formula  case  method  remark  stable charge state q at E_F = E_V (Si₀.₇₅Ge₀.₂₅) [e]  equilibrium charge state with E_F at the conduction band edge of Si₀.₇₅Ge₀.₂₅ [e]
N on Si's site near the interface of SiO2 on Si0.75Ge0.25(001) strained to Si  at a depth of 8.1 Å in the Si₀.₇₅Ge₀.₂₅ from interface 1  r²SCAN  one site in one model; shallow levels aren't counted  0.00  -1
Au on Si's site near the interface of pseudomorphic Si0.75Ge0.25 on Si(001)  2.0 Å deep on the Si side of interface 1, 4 Si bonds at the site  TASK  one site in one model; shallow levels aren't counted  0.00  -2